DFT results

[DFT (r2SCAN)] MnP-type IrSi (Pnma, no. 62) (remark: not checked against measurements; the lattice has imaginary phonons at 295 K in one or more functionals): S_F,open/S_F,total = 52 %, closed hole pockets, proportion of FS area = 47 %